[HSE12s] NbMo4SSe9 in Cm, sheet, 2 layers: calculated E_gap = 0.0 eV
[DFT-r2SCAN] Ir3Rh5 in Pmm2, neutral Rh vacancy (site 2 of 4), 32-atom cell, Rh-rich: defect formation energy = 1.8 eV
[PBEsol+D3(BJ)] Mg3N2 in R-3c, (11-20) surface, 8.1 Å film: ionization potential (IP) = 3.0 eV
[DFT-r2SCAN] MgCd2Se3 in Cc: ΔEf = -1.0 eV per atom
[DFT (LDA)] AgIn5Sb in I4mm, (100)-oriented surface, 6.6 Å thick film (remark: doubtful: it includes the strain energy of another functional's geometry): specific surface energy = 0.5 J/m^2
[BEEF-vdW] KTcO3 in P21/m (remark: doubtful): mh* (harmonic average over directions) = 5.691 m0
[DFT-HSE06] Rb2YScSe4 in P2/m, Lu substituting for Sc, 1 in 4: calculated max. energy gap near EF = 2.611 eV, calculated HOMO-LUMO gap = 2.611 eV
[DFT-HSE06] Pt2Cu3Al4 in P2/m, neutral B interstitial, 36-atom cell, from the pure elements (remark: doubtful: it includes the strain energy of another functional's geometry): defect formation energy = 0.9 eV